Ge$_{2}$Y$_{2}$Te$_{5}$ (P$\bar{3}$m1, No. 164), (0001) biaxial strain, ε = -1.5% | rVV10 | out-of-plane strain normal to (0001): 1.134 %
ScAlO3 (R3c), +1.6% biaxial strain in the (0001) plane | DFT (PBEsol) | out-of-plane strain normal to (0001): -1.218 %
NaLiS$_{2}$ (sodium lithium sulfide) (P6$_{3}$/mmc, No. 194), (0001) biaxial strain, ε = +2.25% | DFT (PBE) | out-of-plane strain normal to (0001): -0.982 %
GaAlPSb (R3m), -1.5% biaxial strain in the (0001) plane | DFT (PBEsol) | out-of-plane strain normal to (0001): 0.759 %
TiMn2 (P63/mmc), -1.2% biaxial strain in the (0001) plane | DFT (PBE) | out-of-plane strain normal to (0001): 1.112 %
GeBiSbS$_{4}$ (R3m, No. 160), (0001) biaxial strain, ε = -1% | rev-vdW-DF2 | out-of-plane strain normal to (0001): 1.069 %
TiMoN$_{2}$ (titanium molybdenum nitride) (P$\bar{6}$m2, No. 187), (0001) biaxial strain, ε = -1% | r2SCAN meta-GGA | out-of-plane strain normal to (0001): 0.984 %
ZnMgSSe (P3m1, No. 156), (0001) biaxial strain, ε = +2.4% | DFT (PBEsol) | out-of-plane strain normal to (0001): -2.048 %
Hf$_{2}$Ta$_{3}$V$_{2}$C$_{7}$ (hafnium tantalum vanadium carbide) (R3m, No. 160), (0001) biaxial strain, ε = +1.2% | DFT (PBEsol) | out-of-plane strain normal to (0001): -0.821 %
ScGe2SbSe5 (P3m1), -1.5% biaxial strain in the (0001) plane | rev-vdW-DF2 | out-of-plane strain normal to (0001): 1.127 %
MoRh intermetallic (R$\bar{3}$m, No. 166), (0001) biaxial strain, ε = +2% | DFT (PBEsol) | out-of-plane strain normal to (0001): -1.059 %
hexagonal Ge$_{2}$Bi$_{2}$Te$_{5}$, (0001) biaxial strain, ε = -1% | r²SCAN+rVV10 | out-of-plane strain normal to (0001): 0.984 %